Calculated properties

Compound	Symmetry	Functional	Lowest optical phonon at the zone centre (negative if imaginary) [cm⁻¹]
ordered LuIn1.5Al1.5	Pmm2	PET-OMAD-S (machine-learned potential)	66.51